Within DFT-r2SCAN, the Hf4NbC2N3(010) surface (space group Cm) (9.0 Å film) is found to have a theoretical band gap of 0.00 eV.
NaIBr2 (space group P6_3/mmc) was studied in DFT-HSE06, where its theoretical smallest direct gap equals 2.347 eV and its hole mass (harmonic mean over directions) equals 1.609 m_e.
Within r²SCAN+rVV10, Fe_Ta in Hf2TaS4Se2 (space group P3m1) (1 in 4) (remark: doubtful) is found to have a density of states within about 0.4 eV of the Fermi level of 0.180 states/eV per atom.
Within r²SCAN+rVV10, V4NiGa (space group Cmmm) is found to have a formation energy of -0.25 eV per atom.
Within DFT-HSE06, the Hg3SSe2(100) surface (space group Cmc2_1) (12.8 Å film) is found to have an electron affinity of 4.78 eV.
Lu3NiGa2In3 (space group P-62m) was studied in DFT-r2SCAN, where its volume equals 20.5 Å³ per atom.
Within DFT-PBEsol, the Mg2YAg(110) surface (space group F-43m) (7.4 Å film) is found to have a surface energy of 1.00 J/m².
Within DFT (LDA), the Ru2Ir2CuAl3(10-10) surface (space group R-3m) (3.6 Å film) (remark: doubtful: it includes the strain energy of another functional's geometry) is found to have a surface energy of 3.10 J/m².
The (11-20) surface of Ag6Cu (space group R-3m) (5.7 Å film) was studied in DFT-PBEsol, where its work function equals 4.29 eV.
the InGaF6(11-20) surface (space group R-3) (10.3 Å film) was studied in DFT-r2SCAN, where its surface energy equals 0.85 J/m².
Within WC, the La2AgCu(110) surface (space group P4/mmm) (5.2 Å film) is found to have a density of states within about 0.2 eV of the Fermi level of 1.581 states/eV per atom.
Experiment gives undoped CdO (Fm-3m) an optical gap of 2.3 eV. Within HLE16, neutral V_Cd (site 1 of 2) in CdO (space group Pmmn) (24-atom cell) is found to have a theoretical widest gap near the Fermi level of 1.163 eV and a theoretical gap between filled and empty levels of 0.000 eV.
the Tl2ZnF4(001) surface (space group I4/mmm) (6.9 Å film) was studied in HSE06+BSE, where its binding energy of the lowest direct exciton equals 1.416 eV and its energy of the lowest bright exciton equals 3.900 eV.
Within r²SCAN+D3(BJ), Sn_Se in tiemannite (HgSe) (6.25% Sn) (remark: doubtful: the moment doesn't fit the electron count, so bands are partly filled on this k-mesh) is found to have a net spin moment of the cell of 0.963 μB and a largest spin moment on one atom of 0.140 μB.
Hf2ZrVS8 (space group P2/m) was studied in vdW-DF-cx, where its density of states within about 0.4 eV of the Fermi level equals 0.301 states/eV per atom, its spin polarisation near the Fermi level equals 78.69 % and its largest spin moment on one atom equals 1.186 μB.
the Sc3RhCo2(110) surface (space group P4/mmm) (8.8 Å film) was studied in DFT-PBEsol, where its surface energy equals 1.92 J/m².
the Zr2N2O(100) surface (space group I4/mmm) (10.0 Å film) was studied in SevenNet-l3i5+D3(BJ) (machine-learned potential), where its surface energy equals 1.09 J/m².
Ti2Cu3Si (space group P63/mmc) was studied in PBEsol+DMFT, where its largest lasting moment of a d shell in the paramagnet equals 0.578 μB, its largest instantaneous moment of a d shell equals 1.724 μB and its mass enhancement of the quasiparticles equals 1.446.
Re2S3Se (space group P-1) was studied in MACE-MPA-0+D3(BJ) (machine-learned potential), where its formation energy equals -0.61 eV per atom.
the Sr2ZnPAs(100) surface (space group P2_1/m) (14.1 Å film) was studied in HISS, where its electron affinity equals 2.20 eV.
Within HISS, the (010) surface of BeZnS2 (space group Cm) (9.0 Å film) is found to have a theoretical band gap of 4.29 eV.
Within DFT-PBEsol, As_Sn (next to 1 Ge and 3 Si) in Si8Ge3Sn5 (space group P1) (1 in 10) (remark: doubtful: it includes the strain energy of another functional's geometry) is found to have a substitution energy of 0.31 eV.
Co2PdNi4 (space group R-3m) was studied in MACE-MPA-0 (machine-learned potential), where its bulk modulus equals 204 GPa.
Within SevenNet-l3i5 (machine-learned potential), LaNi2BiAs (space group P4/nmm) (remark: without LO-TO splitting) is found to have a highest zone-center phonon frequency of 230 cm⁻¹.